Simulation summary

a-InGaZnO₄ at a low density of 5.24 g/cm³, random O atom, pristine
functional: r²SCAN with half a core hole
remark: such values missed their lab check; a learned potential made the glass
centroid of the O K-edge X-ray absorption spectrum from 528 to 548 eV, broadened by 1 eV, aligned to the experimental peak of ZnO and averaged over the 3 O sites coordinated by 2 Ga and 1 Zn: 539.21 eV
centroid of the O K-edge X-ray absorption spectrum from 528 to 548 eV, broadened by 1 eV, aligned to the experimental peak of ZnO and averaged over the 3 O sites coordinated by 2 In and 2 Zn: 538.68 eV
centroid of the O K-edge X-ray absorption spectrum from 528 to 548 eV, broadened by 1 eV, aligned to the experimental peak of ZnO and averaged over the 3 O sites coordinated by 1 In and 2 Ga: 538.85 eV
mean O K-edge centroid energy for O bonded to 1 In, 1 Ga and 1 Zn (8 sites, 528–548 eV window, 1 eV broadening, calibrated against the experimental ZnO peak): 538.74 eV